First-principles data

[HISS] β-Si3N4, Si–B complex (Si(N)–B(Si)), nitrogen site having 3 silicon neighbours, mean distance 1.73 Å, excess of spin-up over spin-down worth 1 μB at charge +1 and 0 μB at charge 0 (remark: the same atoms are lower as another defect; such values missed their lab check): emission width at 0 K (electron capture at charge +1) = 0.76 eV, emission width at 0 K (hole capture at charge 0) = 0.70 eV
[ωB97X-D3(BJ)] the gas-phase ligand exchange SiH2I2 + AlI3 → SiHI3 + AlHI2: Si-H distance (reacting bond in the first reactant) = 1.48 Å, Si-H Mayer bond order (reacting bond in the first reactant) = 0.94, Hirshfeld charge on the Si in the first reactant = 0.24 e, Al-I distance (reacting bond in the second reactant) = 2.43 Å, Al-I Mayer bond order (reacting bond in the second reactant) = 1.29, Hirshfeld charge on the Al in the second reactant = 0.35 e
[rev-vdW-DF2] reaction Ir(cod)(Cp)* + O* → Ir(cyclo[CCHCHCHCH])(cod)* + OH* on Ir(100), cod: 1,5-cyclooctadiene: C-H distance in the transition state (breaking bond) = 1.42 Å, H-O distance in the transition state (forming bond) = 1.18 Å, magnitude of the transition state's imaginary frequency (rigid slab) = 1078 cm-1, net Bader charge on the adsorbate in the transition state = -0.61 e, zero-point correction to the forward barrier = -0.15 eV
[PBE0-D3(BJ)//ωB97X-D3(BJ)] gas-phase dissociation Ir(iPr-amd)(C2H4) → Ir(C2H4) + iPr-amd, iPr-amd: N,N'-diisopropylacetamidinato (remark: not checked against measurements): bond dissociation energy at 0 K = 3.73 eV
[r2SCAN meta-GGA] TiN (Fm-3m, #225), decohesion at a (100) layer of nickel atoms substituting for titanium, areal density of Ni 2.79 per nm² (1 every 4 planar primitive cells), neutral cell, cleaved between layers 2.12 Å apart with Ti and N outermost on each face, Ni on the surface after separation and relaxation: Bader charge of Ni = 0.59 e, shortest Ni-N distance = 1.899 Å, height of Ni above the outermost host atom = -0.21 Å
[PBEsol on HSE06 geometries] zircon-type HfSiO4, Mn replacing Hf (Mn(Hf)), charge +2, spin 5/2, about Cs symmetry, nucleus: O with 1 Si at 1.64 Å and 1 Hf at 2.15 Å, 2.83 Å from the atom with the most spin, mean of 2 alike: isotropic ¹⁷O hyperfine coupling a = -7.16 MHz, axial ¹⁷O hyperfine coupling b (A∥ = a + 2b) = -15.7 MHz, quadrupole coupling eQVzz/h of ¹⁷O = -6.87 MHz, net spin on the atom (in its Voronoi cell) = 0.504 electrons
[r²SCAN molecular dynamics] amorphous HfO2 with 6.7 OH per nm², then modified (added HCl: 5.0 per nm²), recoil ejection of HfCl3 from the surface, Hf at z_top − 1.85 Å (z_top = highest atom), HfCl3 kicked as one unit along the outward normal with its shared ligands, bonded to the surface via 4 Hf-O and 1 Cl-Hf, A = 1.19 nm², T = 0 K, 8.154 eV recoil, single trajectory, fragment = kicked atoms + ligands that went with them − any that came off (remark: may be off, as the trajectory didn't conserve energy well; a learned potential made the glass): kinetic energy of the departing fragment along the normal (at 360.56 fs) = 0.36 eV, kinetic energy of the departing fragment along the normal (at 455.29 fs) = 0.39 eV
[HSE06 on r²SCAN geometries] amorphous ternary oxide containing gallium and zinc in a mole ratio of 1 to 2, O atom (bonded to 1 Ga and 3 Zn; 3.68 Å from the defect) at interstitial H (charge -1; as H on metal; nearest metals Zn at 1.7 Å, Ga at 1.8 Å, Ga at 2.7 Å, Zn at 2.8 Å and Zn at 3.0 Å) (remark: such values missed their lab check; a learned potential made the glass; usually not the lowest form at this charge; includes a lasting rearrangement of the glass): quadrupole coupling C_Q of ¹⁷O = -2.71 MHz
[r2SCAN meta-GGA] amorphous In-Ga-Zn oxide (In:Ga:Zn = 10:1:1), In atom (bonded to 6 O; 3.75 Å from the defect) at an O vacancy holding one H (charge +1; as H on metal; the missing O was bonded to 2 Ga and 1 Zn; nearest metals Ga at 1.8 Å, Zn at 1.9 Å, Ga at 2.8 Å, Ga at 3.2 Å and In at 3.5 Å) (remark: such values missed their lab check, which had only other elements; a learned potential made the glass; the sign means little, as η is near 1): quadrupole coupling C_Q of ¹¹⁵In = -99 MHz, field-gradient asymmetry η = 0.96
[PBEsol ΔSCF on r²SCAN+rVV10 geometries] bare In0.5Ga0.5As(110) surface, surface As atom (bonded to Ga and In, and to N of the adsorbate; 1.2 Å above the adsorbate-free surface's top heavy atom) beside reacted NF3 (split into F2N (on As) and F (on Ga and In)), adsorption density 0.69 nm⁻² (remark: its lab check passed, but had no case like this; the alloy is an ordered stand-in; other products may be lower): core-level As 3d5/2 binding-energy shift (relative to the substrate's own line) = 0.49 eV
[r²SCAN+rVV10] a free-standing (010) film of 6 cation layers cut from polar orthorhombic (Pca21) ZrO2, polar axis c, with 2 NH3 taken up on each face per 27 Å² cell (remark: not checked against measurements): surface stress along the cell's 5.08 Å edge (positive if tensile) = -1.44 N/m, surface stress perpendicular to the cell's 5.08 Å edge (positive if tensile) = -0.18 N/m
[PBE0-D3(BJ)//ωB97X-D3(BJ)] gas-phase formation of BBr2NHN(CH3)2 and HBr from BBr3 and (CH3)2NNH2 by protonolysis (remark: the same calculation in ωB97M-V missed its lab check on activation energies): activation enthalpy at 298 K (from separated reactants, singlet path) = -19.6 kJ/mol